First-principles data

We ran r2SCAN on RaGdSi4N7 in P63mc and found that its electron density of states mass is 0.31 m_e, its effective density of conduction states at 300 K is 4.4e+18 per cm³, its distance to the next conduction band of its spin is 0.46 eV, its distance to the conduction bottom of the other spin is 0.06 eV, its hole mass is 2.2 m_e and its hole density of states mass is 3.7 m_e. When Ca4BiSbS in Cmcm is calculated with r²SCAN+rVV10, the hole mass (along b) is 0.19 m_e, the hole mass (along c) is 0.80 m_e and the hole mass (along a) is 0.81 m_e.